Simulation summary

Calculations on Mn2Fe3Ga4 [P-3m1] (at 12 GPa) with vdW-DF-cx yield a density of states within about 0.2 eV of the Fermi level of 0.855 states/eV per atom, a spin polarisation near the Fermi level of -44.82 % and a largest spin moment on one atom of 2.430 μB. With DFT-r2SCAN, we obtain for Al3NiY [Pnma, orthorhombic] (+0.75% uniaxial strain along [010]) a volume of 17.4 Å³/atom. Calculations on CsAlF4 (cesium tetrafluoroaluminate) [P4/mmm, tetragonal] with DFT-PBEsol yield a calculated band gap of 7.08 eV. Calculations on BiCa2CdP [Cmc2_1, orthorhombic] (-1.5% uniaxial strain along [100]) with GW (G₀W₀@r2SCAN) yield a calculated band gap of 0.95 eV. With rev-vdW-DF2, we obtain for GePd2Se6 [C2/m, monoclinic] a density of states within about 0.2 eV of the Fermi level of 0.320 states/eV per atom. Calculations on F2O6ScSe2Y [Pm, monoclinic] with TASK (remark: doubtful) yield a hole mass (harmonic mean over directions) of 2.139 m_e. With DFT-HSE06, we obtain for Mg4MnSe4Te [I-4] a volume of 27.6 Å³/atom. Calculations on MgHgZnCdS4 [Cm] with DFT-r2SCAN yield a volume of 23.2 Å³/atom. With PBEsol+D3(BJ), we obtain for Ge3Mg2 [Pnnm, orthorhombic] a density of states within about 0.2 eV of the Fermi level of 0.338 states/eV per atom. With DFT-HSE06, we obtain for HfMoS6Ti [R3, rhombohedral] a calculated band gap of 0.00 eV. With DFT-r2SCAN, we obtain for Pb3S2Te3Zn2 [Imm2, orthorhombic] a calculated smallest direct gap of 0.743 eV. Calculations on rock-salt neptunium monophosphide with DFT-PBEsol yield a net moment of 1.80 μB/atom.